Calculated properties

| formula | symmetry | system | theory | remark | result |
|---|---|---|---|---|---|
| the gas-phase ion-pair formation e⁻ + ZrCl4(py) → ZrCl4⁻ + pyridine⁺ + e⁻ | - | py: pyridine | PBE0-D3(BJ)//ωB97X-D3(BJ) | not checked against measurements | thermodynamic threshold (T = 0 K) 8.32 eV |
| platinum monosilicide | Pnma, orthorhombic | substrate-free layer, 0.72 nm thick, parallel to the (010) plane, 4-atomic-layer-thick film | PBEsol on rescaled r2SCAN geometries | - | g(E$_{F}$), electronic density of states per atom at the Fermi level 0.419 states/(eV atom) |
| reaction of HBr with Ti(OH)$_{3}$–OTi(OH)$_{3}$ (model compound for TiO$_{2}$) that cleaves the Ti–O linkage in aqueous solution | - | 3 more waters included explicitly, 1 mol dm⁻³ etchant with its components already associated, metal first takes up the new ligand | ωB97M-V/C-PCM//B3LYP-D4 | this method missed its lab check; the metal has fewer neighbors than in many solids, so may react far more easily than its film; the metal may hold too few waters; ωB97M-V's barriers on metals are below measured ones; forms with a further bridge, which can be much lower, were left out | maximum Gibbs energy rise from the reactants or any minimum to a later transition state at 25 °C 59.8 kJ/mol; log10 of the Eyring rate constant per bond (s⁻¹) at 25 °C and 1 M preassociated etchant 2.3 |
| [MoO$_{2}$(C$_{3}$H$_{3}$O$_{4}$)$_{2}$(H$_{2}$O)] in water | - | distorted octahedral, singlet, ligand bound by 3 carboxyl O, protonated at carboxyl O ×2; ligand, in any protonation state: malonate | ωB97M-V/SMD//B3LYP-D4 with no outer waters | - | lowest Mo–O(carboxyl) Wiberg bond index 0.19; greatest Wiberg BO of any Mo–O(carboxy) bond 0.57; lowest Mo–oxo Wiberg bond index 1.81; Mo–O(oxo) Wiberg bond order (max.) 1.82; Mo–O(water) Wiberg bond order 0.22 |
| MIM capacitor stack with an amorphous Al$_{2}$O$_{3}$ dielectric, Mo(110) electrodes and 6.2 added O atoms per nm² | - | interface (1) | LAK | one small model of the interface; the same calculation in HSE06 failed its lab check on electron barriers | hole Schottky barrier height at the metal/oxide interface 2.98 eV |
| F-43m SiGe containing 8.7×10²⁰ cm⁻³ of N_Ge defects (3.7% of Ge sites) | - | ordered alloy host, periodically repeated neutral impurities of 3m point symmetry, r2SCAN lattice of the dopant-free host, spin-orbit coupling not included | LAK on r2SCAN geometries | not checked against measurements; another form is close in energy, and other methods may prefer it | shift of the lowest majority-spin VBM-derived level upon doping -0.071 eV; share of the majority-spin VBM spectral weight carried by the lowest split level 60 %; shift due to doping of the second-lowest majority-spin level arising from the splitting of the valence band maximum (VBM) 0.019 eV; spectral weight of the 2nd-lowest sublevel of the split VB edge for majority spin 28 % |
| amorphous In$_{2}$O$_{3}$ | - | O atom (bonded to 3 In; to 4 In without the defect; 3.76 Å from the defect) at interstitial H (charge +1; as a hydroxyl; nearest metals In at 2.6 Å, In at 2.6 Å, In at 2.7 Å, In at 3.1 Å and In at 3.3 Å) | LAK on r2SCAN geometries | such values missed their lab check; a learned potential made the glass | electric quadrupole coupling constant C_Q of the O-17 nucleus 4.42 MHz |
| calcium difluoride | Fm$\bar{3}$m, cubic | substitutional Ti on the Ca site | G0W0 from r2SCAN + r2SCAN relaxation energies | less sure for a partly filled d or f shell; the host's gap may be too narrow; not converged with the cell's size; not checked against measurements | transition level ε(+1/+2) measured from the VBM 4.57 eV |
| amorphous 2:2:1 indium-gallium-zinc oxide | - | Zn atom (neighbours O at 1.95, 1.97, 1.97 and 2.02 Å; nearest metal Ga at 2.94 Å), defect-free, melt-quenched sample 7 | LAK ΔSCF on r2SCAN geometries | not checked against measurements; a learned potential made the glass | ΔE$_{B}$(Zn 2p) with respect to the pristine-film Zn average -0.05 eV |
| otherwise H-saturated Si(110) | - | reaction SiH4(g) → SiH3* + H* (dissociative adsorption) at two bonded surface atoms (bare Si and bare Si), slab model with a 1.25 nm² lateral cell | r2SCAN+rVV10 | this method missed its lab check on barriers | E$_{a}$ from the adsorbed state 0.33 eV; relative energy of the transition state (zero = separated reactants) -0.03 eV; barrier for the reverse reaction 2.33 eV; overall energy barrier (largest rise from any state to a later one) 0.33 eV |
| gas-phase silylation Ni(CH2CHCH2)Cp + SiH4 → Ni(CH2CHCH2)(SiH3) + CpH | - | - | PW6B95-D3(BJ)//ωB97X-D3(BJ) | not checked against measurements | Δ$_{r}$H(298 K) 170.3 kJ/mol |
| amorphous Ga2O3 | - | O atom (of a hydroxyl; neighbours Ga at 1.83 Å (which has 4 O), Ga at 1.93 Å (5 O); H at 1.019 Å; 1.02 Å from the defect) at interstitial H (charge -1; as a hydroxyl; nearest metals Ga at 2.2 Å, Ga at 2.7 Å, Ga at 3.0 Å, Ga at 3.2 Å and Ga at 3.3 Å) | r2SCAN ΔSCF | a learned potential made the glass; metals trap two of the electrons, and in HSE06 such forms are almost never as stable as charge +1; includes a lasting rearrangement of the glass; without the cell's charged background, about 0.2 eV higher per unit of positive charge | ΔE$_{B}$(O 1s) with respect to the pristine-film O average 0.78 eV |
| bare Ag(111) following chlorine adsorption, 4.6 × 10¹⁴ cm⁻² Cl added | - | removal of one surface atom as AgCl(g), periodic surface cell, 0.86 nm² in area | r2SCAN+rVV10 | not checked against measurements; an upper bound | removal energy of the most easily removed site found, with surface species providing any ligands 3.74 eV |
| aqueous acid attack by H$_{3}$O⁺ on cluster-modeled low-k organosilicate (Si(OH)F$_{2}$-CH$_{3}$) with hydrolytic Si-C bond rupture | - | associative attack at 1 molar etchant, with 3 more water molecules included explicitly | DLPNO-CCSD(T)/CBS//B3LYP-D4 plus ωB97M-V/SMD solvation | this method missed its lab check; in ωB97M-V/SMD it lies below a neighboring minimum, so is no barrier from that side; probably too high, as the hydronium must stay beside the bond | G$_{rel}$ of the Si–O bond-forming, H-transfer transition state TS1 (25 °C, zero at separated reactants) 73.2 kJ/mol |
| initially bare Mo(110), after adsorbing 10.7 F per nm² | - | removal of one surface atom as Mo(g), 0.84 nm² cell | RPBE//r2SCAN+rVV10 | not checked against measurements; an upper bound | removal energy of the most easily removed site found, with surface species providing any ligands 5.99 eV |
| rutile TiO2 with 1 Be for Ti and 2 F for O in 8 formula units | - | lowest arrangement found, stress-free, space group Cm, the ideal rutile cell's axes a ≤ b, single domain at 0 K and fixed strain | PBEsol | the same calculation in r2SCAN+rVV10 missed its lab check; the cell is polar, so this may be a frozen ferroelectric's response; undoped rutile TiO2 comes out much too soft | avg. static dielectric constant κ 80.8; static dielectric constant ε$_{0}$ in the a direction 78.4; static κ along the b axis 64.5; total (ionic + electronic) dielectric constant in the c direction 99.6 |